At the DD-PBE0 on HSE06 geometries level, the Ni$_{\mathrm{Si}}$ defect in diamond cubic Si (charge -1, spin 1/2, about Cs symmetry, nucleus: Si with 4 Si at 2.36 Å, 5.98 Å from the atom with the most spin, mean of 2 alike) (remark: not the lowest state that a search found; the ground state is unsure) shows a net unpaired spin inside the atomic Voronoi polyhedron of 0.027 electrons. According to PBEsol on HSE06 geometries, Ti on Si's site next to a vacancy of Si in 4H-SiC (P63mc) (4H polytype, charge -3, spin 1/2, on the hexagonal site of Si and the quasi-cubic site of Si, about C1 symmetry, nucleus: Si with 4 C at 1.83 to 1.91 Å, 1.83 Å from the atom with the most spin, the higher in isotropic coupling's size of 2 such) has a net unpaired spin inside the atomic Voronoi polyhedron of 0.012 electrons. At the DD-PBE0 on HSE06 geometries level, the (Mg$_{\mathrm{Si}}$ + B$_{\mathrm{Si}}$) complex in quartz (SiO$_2$) (P3$_2$21, #154) (charge 0, spin 1/2, about C1 symmetry, nucleus: Si with 4 O at 1.60 to 1.61 Å, 3.59 Å from the atom with the most spin) shows a net unpaired spin inside the atomic Voronoi polyhedron of 0.000 electrons. According to r2SCAN on HSE06 geometries, the Au$_{\mathrm{i}}$ defect in monoclinic HfO$_2$ (charge +2, spin 1/2, about Ci symmetry, nucleus: Hf with 7 O at 2.02 to 2.32 Å, 3.32 Å from the atom with the most spin, mean of 2 alike) (remark: this charge is never the stable one) has a net unpaired spin inside the atomic Voronoi polyhedron of 0.000 electrons.